First-principles data

| formula | symmetry | method | result |
|---|---|---|---|
| rhombohedral Ni3Te2 | R32 | r2SCAN meta-GGA | width of hyperbolic range 0.00 eV; mean interband ε2 from 800 to 2500 nm 41 |
| monoclinic B3O6Sc | C2 | r2SCAN meta-GGA | elastic constant (C46) -5.2 GPa |
| tetragonal Br2KTl | P4/mmm | r²SCAN+rVV10 | energy of formation -1.45 eV per atom |
| AgCdBr3 | P21/m | r²SCAN+rVV10 | calculated band gap 1.93 eV |